Simulation summary

Crystal  Space group  Method  Density of states N(E) averaged over approximately EF ± 0.4 eV [states/eV per atom]
C2 Mo3 N2 Ti1  P-3m1, No. 164  revTPSS  0.323